DFT results

In experiments on SrSeO3 (phase not stated), the formation enthalpy is -250.4 kcal/mol, or -2.172 eV/atom (298 K). With r²SCAN, we obtain for SrSeO3 (space group P21/m) a heat of formation of -2.05 eV/atom.